DFT results

crystal & space group & case & method & result \\
\hline
Ta4CN & P312 & +0.8% biaxial strain in the (11-20) plane & PET-MAD-S 1.6 (machine-learned potential) & energy relative to the unstrained cell 2.130 meV/atom; mean in-plane stress, positive in tension 3.238 GPa \\
AlB2-type YB₂ & - & uniaxially strained by -2% along [11-20] & PET-MAD-S 1.6 (machine-learned potential) & energy relative to the unstrained cell 4.874 meV/atom; uniaxial stress, positive in tension -6.443 GPa \\
YScN2 & P4/mmm & - & PBEsol & lattice constant a 3.315 Å; lattice constant c 4.675 Å; density 5.232 g/cm³; mean distance to the nearest neighbour 2.337 Å \\
Ba2GaSbO6 & P4/mmm & - & PET-OMAD-S (machine-learned potential) & shear modulus (Hill average) 90.42 GPa; Young's modulus (Hill average) 222.0 GPa; Poisson's ratio (Hill average) 0.228; longitudinal speed of sound in a polycrystal 6.034 km/s; transverse speed of sound in a polycrystal 3.584 km/s; elastic Debye temperature 499.2 K \\